Calculated properties

La₃Ni₂S₆ (lanthanum nickel sulfide) (I4/mmm, #139) was studied in r2SCAN meta-GGA, where its cell volume per atom equals 22.0 Å³/atom.